Q: What does r2SCAN give for a (11-21)-oriented CuScGe surface (#189) (remark: on the CuGe side of (11−21), nearest to Ge and Sc)?
A: The r²SCAN co-adsorption energy of adjacent NH3 fragments is -1.79 eV.

Q: What does r2SCAN give for the (100) surface of UZr3C4 (I4/mmm) (remark: on (100), N next to Zr, H to C)?
A: The r²SCAN co-adsorption energy of adjacent NH3 fragments is -0.73 eV.

Task: estimate the r2SCAN result for a (1 0 0)-oriented Al2CO surface (#33) (remark: on (100), N next to Al, H to C).
Answer: r²SCAN co-adsorption energy of adjacent NH3 fragments -3.87 eV

Task: estimate the r2SCAN result for a (0 0 1)-oriented ThAs2 surface (#11) (remark: on (001), N next to Th, H to As).
Answer: r²SCAN co-adsorption energy of adjacent NH3 fragments 0.21 eV

Task: estimate the r2SCAN result for a (0 1 0)-oriented Th4Ge3Bi surface (#63) (remark: on (010), next to Th).
Answer: r²SCAN co-adsorption energy of adjacent NH3 fragments 0.09 eV

Task: estimate the r2SCAN result for a (10-110)-oriented Nd5NSe4 surface (#166) (remark: on (1 0 −1 10), N next to Nd, H to N).
Answer: r²SCAN co-adsorption energy of adjacent NH3 fragments -1.61 eV